DFT results

- ZnIn2Se4 [No. 227]: r²SCAN formation energy per atom -0.71 eV per atom
- MnTa12Mo11O48 [No. 69]: r²SCAN+U formation energy per atom -2.69 eV per atom
- Nb2Mo3Ni7P11S2 [No. 156]: r²SCAN formation energy per atom -0.67 eV per atom
- BaCN2 [R3c]: r²SCAN formation energy per atom -0.89 eV per atom; vs lab value: BaCN2 (phase not stated): formation enthalpy = -266.9 kJ/mol
- PtAlO4 [No. 65]: r²SCAN formation energy per atom -1.65 eV per atom
- MnIn18Ga17As35Se [No. 6]: r²SCAN+rVV10 formation energy per atom -0.39 eV per atom
- Rh3SnGe2 [No. 191]: DFT-LDA formation energy per atom -0.49 eV per atom
- MgPoF6 [No. 148]: r²SCAN formation energy per atom -2.88 eV per atom
- K3Ba2La3Pt4Zn4C12 [No. 164]: r²SCAN+rVV10 formation energy per atom -0.43 eV per atom
- Zn5TeS6 [No. 131]: r²SCAN+rVV10 formation energy per atom -0.76 eV per atom
- Ge9O16 [P1]: r²SCAN formation energy per atom -1.71 eV per atom
- Ag4Zn4Sn3O12 [No. 160]: r²SCAN formation energy per atom -1.29 eV per atom
- ThPo2 [No. 164]: r²SCAN+U+rVV10 formation energy per atom -1.02 eV per atom
- LiVO3 [No. 62]: r²SCAN formation energy per atom -2.48 eV per atom
- BeGeO3 [No. 167]: HSE formation energy per atom -2.03 eV per atom
- BiAl2SbO6 [P-4]: r²SCAN formation energy per atom -2.31 eV per atom